Relaxed structures from a DFT study of a kink in the step along [001] on the (110) surface of Ta (Im-3m); unreconstructed, from the vicinal (14 7 -1) surface with kinks 11.5 Å apart and terraces 7.0 Å wide

They can include metastable forms, forms that only their symmetry keeps from distorting, and reference structures, such as a clean host or a free molecule. Many lattices were held, and may come from another functional.

A slab (57 Ta atoms), relaxed in PBEsol:
57
Lattice="11.7205 0 0 1.3789 7.209 0 0 0 23.7" pbc="T T F"
Ta 12.085 4.383 6.291
Ta 8.981 4.957 6.503
Ta 5.765 5.588 6.673
Ta 2.513 6.184 6.772
Ta 11.051 6.797 6.871
Ta 6.429 0.177 7.068
Ta 3.206 0.79 7.253
Ta 11.72 1.458 7.467
Ta 8.481 2.024 7.66
Ta 5.276 2.634 7.84
Ta 2.087 3.299 8.037
Ta 10.57 3.923 8.371
Ta 7.343 4.54 8.549
Ta 4.142 5.169 8.723
Ta 12.649 5.796 8.917
Ta 9.421 6.422 9.123
Ta 6.205 7.031 9.32
Ta 1.603 0.441 9.518
Ta 10.11 1.038 9.745
Ta 6.887 1.653 9.935
Ta 3.674 2.267 10.13
Ta 12.185 2.879 10.4
Ta 8.961 3.493 10.627
Ta 5.747 4.107 10.805
Ta 2.523 4.736 11.016
Ta 11.033 5.369 11.259
Ta 7.815 5.978 11.473
Ta 4.6 6.591 11.664
Ta 0 0 11.85
Ta 8.499 0.618 12.036
Ta 5.285 1.231 12.227
Ta 2.067 1.84 12.441
Ta 10.576 2.473 12.684
Ta 7.353 3.102 12.895
Ta 4.139 3.716 13.073
Ta 0.914 4.33 13.3
Ta 9.426 4.942 13.57
Ta 6.212 5.556 13.765
Ta 2.99 6.171 13.955
Ta 11.497 6.768 14.182
Ta 6.895 0.178 14.38
Ta 3.678 0.787 14.577
Ta 0.45 1.413 14.783
Ta 8.957 2.04 14.977
Ta 5.757 2.669 15.151
Ta 2.53 3.286 15.329
Ta 11.012 3.91 15.663
Ta 7.823 4.575 15.86
Ta 4.618 5.185 16.04
Ta 1.379 5.751 16.233
Ta 9.893 6.419 16.447
Ta 6.67 7.032 16.632
Ta 2.048 0.412 16.829
Ta 10.586 1.025 16.928
Ta 7.335 1.621 17.027
Ta 4.118 2.252 17.197
Ta 1.014 2.826 17.409

A slab (43 Ta atoms), relaxed in PBEsol:
43
Lattice="11.7205 0 0 1.3789 7.209 0 0 0 20.8" pbc="T T F"
Ta 11.629 1.477 6.295
Ta 8.513 2.032 6.518
Ta 5.297 2.657 6.689
Ta 2.056 3.266 6.789
Ta 10.579 3.872 6.893
Ta 7.345 4.464 7.093
Ta 4.12 5.081 7.264
Ta 12.618 5.764 7.477
Ta 9.399 6.323 7.678
Ta 6.202 6.933 7.834
Ta 1.615 0.392 8.046
Ta 10.105 1.025 8.391
Ta 6.879 1.633 8.583
Ta 3.678 2.259 8.747
Ta 12.179 2.888 8.936
Ta 8.957 3.506 9.129
Ta 5.737 4.125 9.311
Ta 2.504 4.747 9.502
Ta 11.027 5.357 9.749
Ta 7.804 5.98 9.929
Ta 4.597 6.593 10.108
Ta 0 0 10.4
Ta 8.502 0.616 10.692
Ta 5.296 1.229 10.871
Ta 2.072 1.852 11.051
Ta 10.595 2.462 11.298
Ta 7.362 3.084 11.489
Ta 4.142 3.703 11.671
Ta 0.92 4.321 11.864
Ta 9.421 4.95 12.053
Ta 6.22 5.576 12.217
Ta 2.994 6.184 12.409
Ta 11.484 6.817 12.754
Ta 6.897 0.276 12.966
Ta 3.7 0.886 13.122
Ta 0.481 1.444 13.323
Ta 8.979 2.128 13.536
Ta 5.754 2.745 13.707
Ta 2.52 3.337 13.907
Ta 11.044 3.943 14.011
Ta 7.802 4.552 14.111
Ta 4.587 5.177 14.282
Ta 1.471 5.732 14.505
